{"formula": "tetragonal AlW₂V₃", "sg": "P4/mmm", "xc": "DFT (PBEsol)", "mean atomic volume [Å³ per atom]": 14.2}
{"formula": "cubic Li₆PO₅Cl", "sg": "F-43m", "xc": "DFT (r2SCAN)", "mean atomic volume [Å³ per atom]": 10.6}